Within r2SCAN+rVV10, P4/mmm TiAl(110) on P-4m2 InGaP2(001) [zincblende (100)] is found to have a shortest nearest-neighbour distance across the interface of 2.58 Å and an interface dipole Δ of -0.09 eV.